DFT results

We ran r2SCAN+SOC on the TaWSi4(0 1 0) surface [Cmmm, #65] (film 8.0 angstroms in thickness) and found that its DOS within ~0.2 eV of E_F is 0.338 states/eV per atom.
We ran B3LYP on ordered Hf0.5Zr0.5Se2 [P-3m1, #164] and found that its calculated largest energy gap near the Fermi level is 1.219 eV and its calculated gap between the highest occupied and lowest unoccupied levels is 1.219 eV.